Computed values

formula  symmetry  system  method  remark  result
4H-silicon carbide  -  Cl-for-C substitution, 4H host, defect of charge -1 at the C site having 4 Si atoms between 1.88 and 1.90 Å away  r²SCAN  such values missed their lab check; the frozen core may make Si's shifts 10 to 20% too large  initial-state Si 2p binding-energy shift from the perfect crystal (mean over 2 atoms 2.2 Å from the defect's centre) 0.70 eV; initial-state Si 2p binding-energy shift from the perfect crystal (one atom 2.6 Å from the defect's centre, the lower in value of 2 sorts there) -1.02 eV; initial-state Si 2p binding-energy shift from the perfect crystal (one atom 2.6 Å from the defect's centre, the higher in value of 2 sorts there) -0.88 eV
α-quartz SiO2  P3221  Zr on Si's site next to a vacancy of O, charge 0  r²SCAN  such values missed their lab check; the frozen core may make Si's shifts 10 to 20% too large  initial-state Si 2p binding-energy shift from the perfect crystal (one atom 2.1 Å from the defect's centre) -0.97 eV; initial-state Si 2p binding-energy shift from the perfect crystal (one atom 3.4 Å from the defect's centre) -0.17 eV; initial-state Si 2p binding-energy shift from the perfect crystal (mean over 2 atoms 3.8 Å from the defect's centre) -0.16 eV
beta-silicon nitride  -  H-Ti pair (H_i–Ti_Si), in the q = -1 charge state  r²SCAN  such values missed their lab check; the frozen core may make Si's shifts 10 to 20% too large  initial-state Si 2p binding-energy shift from the perfect crystal (mean over 2 atoms 2.2 Å from the defect's centre) -0.75 eV; initial-state Si 2p binding-energy shift from the perfect crystal (one atom 3.0 Å from the defect's centre) -0.49 eV; initial-state Si 2p binding-energy shift from the perfect crystal (mean over 2 atoms 3.1 Å from the defect's centre) -0.31 eV; initial-state Si 2p binding-energy shift from the perfect crystal (mean over 2 atoms 3.2 Å from the defect's centre) -0.95 eV
silicon-I  -  F-Zn pair (F_i–Zn_Si), in the q = -1 charge state  r²SCAN  such values missed their lab check; one k-point can split like atoms by about 0.3 eV; the frozen core may make Si's shifts 10 to 20% too large  initial-state Si 2p binding-energy shift from the perfect crystal (one atom 3.8 Å from the defect's centre, the higher in value of 2 sorts there) -0.22 eV; initial-state Si 2p binding-energy shift from the perfect crystal (one atom 4.0 Å from the defect's centre) -0.35 eV; initial-state Si 2p binding-energy shift from the perfect crystal (mean over 2 atoms 4.1 Å from the defect's centre) -0.42 eV; initial-state Si 2p binding-energy shift from the perfect crystal (one atom 4.2 Å from the defect's centre) -0.39 eV; initial-state Si 2p binding-energy shift from the perfect crystal (mean over 2 atoms 4.3 Å from the defect's centre) -0.15 eV
Si2N2O  Cmc21  B on Si's site next to O on N's site, charge 0  r²SCAN  such values missed their lab check; the frozen core may make Si's shifts 10 to 20% too large  initial-state Si 2p binding-energy shift from the perfect crystal (one atom 3.5 Å from the defect's centre, the higher in value of 2 sorts there) 0.13 eV
zincblende SiGe  -  F-Sn pair (F_i–Sn_Ge), chemically ordered alloy, defect charge +1  r²SCAN  such values missed their lab check; one k-point can split like atoms by about 0.3 eV; the frozen core may make Si's shifts 10 to 20% too large  initial-state Si 2p binding-energy shift from the perfect crystal (one atom 4.5 Å from the defect's centre) 0.30 eV; initial-state Si 2p binding-energy shift from the perfect crystal (one atom 4.9 Å from the defect's centre) 0.27 eV